a parallel bilayer of CdI2-type PbBr2 in AbC CaB stacking, sites lettered from the bottom, anions in capitals; DFT-LDA (remark: not checked against measurements); ΔE_stack vs. AbC AbC: 68.25 meV per unit cell; vertical distance between the nearest atomic planes of adjacent layers: 3.642 Å
HfSSe(Se-Hf-S)/SnS2 in AbC BcA stacking, HfSSe on top and its atoms listed from the bottom, anion positions in capital letters, lowest plane first, strained to remove the lattice mismatch; DFT-LDA (remark: not checked against measurements); ΔE_stack vs. AbC AbC: 23.67 meV per unit cell; vertical distance between the nearest atomic planes of adjacent layers: 2.939 Å; Δφ (electrostatic potential in vacuum, above minus below): 165.1 mV; in-plane rigid-layer mode frequency: 14.6 cm⁻¹; rigid-layer LBM frequency: 32.9 cm⁻¹
a parallel bilayer of CdI2-type CaBr2 in AbC BcA stacking, sites lettered from the bottom, anions in capitals; r2SCAN+rVV10 (remark: not checked against measurements); ΔE_stack vs. AbC AbC: -2.51 meV per unit cell
ZrSSe(S-Zr-Se)/SnSe2 in AbC BcA stacking, ZrSSe on top and its atoms listed from the bottom, anion positions in capital letters, lowest plane first, strained to remove the lattice mismatch; optB86b-vdW (remark: not checked against measurements; sensitive to the choice of valence shells); ΔE_stack vs. AbC AbC: 18.72 meV per unit cell; vertical distance between the nearest atomic planes of adjacent layers: 3.092 Å
a bilayer of SnSSe (Se-Sn-S from the bottom) on PtSe2 in AbC BcA stacking, sites lettered from the bottom, anions in capitals, strained to a common lattice; r2SCAN+rVV10 (remark: not checked against measurements); ΔE_stack vs. AbC AbC: -8.64 meV per unit cell; vertical distance between the nearest atomic planes of adjacent layers: 3.073 Å; Δφ (electrostatic potential in vacuum, above minus below): -250.0 mV; in-plane rigid-layer mode frequency: 16.6 cm⁻¹; rigid-layer LBM frequency: 28.0 cm⁻¹; electron transfer from the bottom layer to the top layer: -0.54 ×10¹² cm⁻²
two-layer HfSSe on HfS2 heterostructure in the AbC CaB stacking, with S-Hf-Se sequence from the bottom in the top layer, anion positions in capital letters, lowest plane first, strained to remove the lattice mismatch; optB86b-vdW (remark: not checked against measurements; sensitive to the choice of valence shells); ΔE_stack vs. AbC AbC: 74.70 meV per unit cell; vertical distance between the nearest atomic planes of adjacent layers: 3.493 Å
parallel bilayer of CdI2-type ZnBr2 on PtSe2 midway between AbC AbC and AbC BcA stacking, anion positions in capital letters, lowest plane first, strained to remove the lattice mismatch; rev-vdW-DF2 (remark: not checked against measurements; sensitive to the choice of valence shells); ΔE_stack vs. AbC AbC: 13.85 meV per unit cell; vertical distance between the nearest atomic planes of adjacent layers: 3.262 Å
two-layer PtSSe on PtS2 heterostructure in the AbC CaB stacking, with S-Pt-Se sequence from the bottom in the top layer, anion positions in capital letters, lowest plane first, strained to remove the lattice mismatch; DFT-LDA (remark: not checked against measurements); ΔE_stack vs. AbC AbC: 199.57 meV per unit cell; vertical distance between the nearest atomic planes of adjacent layers: 3.562 Å; Δφ (electrostatic potential in vacuum, above minus below): 665.4 mV
a bilayer of PtSSe (S-Pt-Se from the bottom) on PtSe2 with its upper layer shifted 5/12 of the cell's long diagonal from AbC CaB stacking, sites lettered from the bottom, anions in capitals, strained to a common lattice, AbC AbC is at 1/3; r2SCAN+rVV10 (remark: not checked against measurements); ΔE_stack vs. AbC AbC: 23.96 meV per unit cell; vertical distance between the nearest atomic planes of adjacent layers: 2.899 Å; Δφ (electrostatic potential in vacuum, above minus below): 509.1 mV
parallel-stacked bilayer PbCl2 of CdI2 type with AbC–BcA layer sequence, stacking sequence read from the bottom up, capital letters denote anions; rev-vdW-DF2 (remark: not checked against measurements); ΔE_stack vs. AbC AbC: -14.39 meV per unit cell; vertical distance between the nearest atomic planes of adjacent layers: 2.665 Å; in-plane rigid-layer mode frequency: 18.8 cm⁻¹; rigid-layer LBM frequency: 25.7 cm⁻¹
a parallel bilayer of CdI2-type ZnBr2 on HfSe2 in AbC BcA stacking, sites lettered from the bottom, anions in capitals, strained to a common lattice; DFT-LDA (remark: not checked against measurements); ΔE_stack vs. AbC AbC: 14.95 meV per unit cell; vertical distance between the nearest atomic planes of adjacent layers: 3.118 Å; Δφ (electrostatic potential in vacuum, above minus below): 61.4 mV; in-plane rigid-layer mode frequency: 11.0 cm⁻¹; rigid-layer LBM frequency: 28.1 cm⁻¹
two-layer SnSSe on ZrS2 heterostructure in the AbC CaB stacking, with Se-Sn-S sequence from the bottom in the top layer, anion positions in capital letters, lowest plane first, strained to remove the lattice mismatch; r2SCAN+rVV10 (remark: not checked against measurements); ΔE_stack vs. AbC AbC: 70.90 meV per unit cell; vertical distance between the nearest atomic planes of adjacent layers: 3.684 Å; Δφ (electrostatic potential in vacuum, above minus below): -188.7 mV
two-layer ZrSSe on HfSe2 heterostructure in the AbC CaB stacking, with Se-Zr-S sequence from the bottom in the top layer, anion positions in capital letters, lowest plane first, strained to remove the lattice mismatch; optB86b-vdW (remark: not checked against measurements; sensitive to the choice of valence shells); ΔE_stack vs. AbC AbC: 88.92 meV per unit cell; vertical distance between the nearest atomic planes of adjacent layers: 3.615 Å
SnSSe (S-Sn-Se from the bottom) on HfSe2 bilayer midway between AbC AbC and AbC BcA stacking, anion positions in capital letters, lowest plane first, strained to remove the lattice mismatch; optB86b-vdW (remark: not checked against measurements; sensitive to the choice of valence shells); ΔE_stack vs. AbC AbC: 28.54 meV per unit cell; vertical distance between the nearest atomic planes of adjacent layers: 3.111 Å
bilayer of SnSSe (S-Sn-Se from the bottom) with its upper layer shifted 5/6 of the cell's long diagonal from AbC CaB stacking, AbC AbC at 1/3, with sites lettered bottom first and anions capitalized; r2SCAN+rVV10 (remark: not checked against measurements); ΔE_stack vs. AbC AbC: 54.13 meV per unit cell; vertical distance between the nearest atomic planes of adjacent layers: 3.545 Å; Δφ (electrostatic potential in vacuum, above minus below): 596.3 mV
a bilayer of HfSSe (Se-Hf-S from the bottom) on HfSSe (S-Hf-Se from the bottom) with its upper layer shifted 7/12 of the cell's long diagonal from AbC CaB stacking, sites lettered from the bottom, anions in capitals, AbC AbC is at 1/3; r2SCAN+rVV10 (remark: not checked against measurements); ΔE_stack vs. AbC AbC: 24.90 meV per unit cell; vertical distance between the nearest atomic planes of adjacent layers: 3.303 Å